| compound | symmetry | theory | remark | NbP–TaP mixing energy (I41md endmembers as reference) [meV atom⁻¹] |
|---|---|---|---|---|
| ordered Ta0.25Nb0.75P | C2 | HSE | doubtful: it includes the strain energy of another functional's geometry | -0.809 |